Calculated properties

Formula; Symmetry; Case; Theory; Result
Ga2Mg2BaN4; Cm; -; HSE06; volume 13.3 Å³ per atom
FeNiB2; I41md; double counting: fixed, bands: r2scan, kelvin: 600; r2SCAN+DMFT at 600 K with a fixed double counting; "resistivity's change with a tenth of the assumed scattering rate 33 %; paramagnet's electronic thermal conductivity at 600 K by DMFT 8.8 W/(m K)"